First-principles data

Compound & Space group & Case & Functional & Remark & Result \\
\hline
CaAg2SnTe4 & I-42m & - & DFT-PBEsol & - & average electron effective mass 0.11 m_e \\
hexagonal BaTiSe$_{3}$ & - & -1% [0001] uniaxial strain & PET-OMAD-S (machine-learned potential) & - & strain energy 0.646 meV atom⁻¹; uniaxial stress (+ tensile, − compressive) -0.853 GPa \\
SnCl2F & I4/mmm & - & MS-PBEl & - & atomic volume 31 Å^3/atom \\
BaIr & No. 62 & - & DFT-PBEsol & - & atomic volume 30 Å^3/atom \\
MgZn2Bi2 & P-3m1 & - & DFT-PBEsol & - & average DOS within approximately ±0.2 eV of the Fermi level 0.229 states/eV per atom; shear modulus (VRH average) 6.81 GPa; Hill-averaged Young's modulus 19.44 GPa; C$_{11}$ 61.72 GPa; C$_{12}$ 43.66 GPa; C$_{13}$ 29.84 GPa \\
CH$_{3}$Cl & No. 14 & - & DFT (LDA) & doubtful: the cells may differ in a second way, such as a distortion that only some of them made, so their differences needn't come from the stated change & average electron effective mass 2.31 m_e \\
Sr$_{3}$Mg$_{4}$Y & No. 123 & - & DFT-HSE06 & - & theoretical band gap E$_{g}$ 0.0 eV \\
In3B2As4Sb & Cm & - & PET-MAD-S 1.6 (machine-learned potential) & - & bulk modulus K 67 GPa \\